Task: estimate the LDA on r²SCAN+rVV10 geometries result for an unsupported (-201) nanosheet of 4 cation layers taken from the θ polymorph of Al2O3 (C2/m) (indexed with a = 11.8 Å, b = 2.9 Å, c = 5.6 Å, no adsorbates) (remark: not checked against measurements).
Answer: energy of the crystal that it was cut from relative to the bulk α (corundum, R-3c) phase 127.8 meV per cation